DFT results

NbMoSe₃Te (space group P3m1, No. 156), -3% biaxial strain parallel to (0001) | rVV10 (remark: without LO-TO splitting) | highest-frequency Γ mode without LO–TO splitting 299 cm⁻¹
Zr2CuAs4 (space group P-4m2) | DFT-PBEsol (remark: without LO-TO splitting) | highest-frequency Γ mode without LO–TO splitting 247 cm⁻¹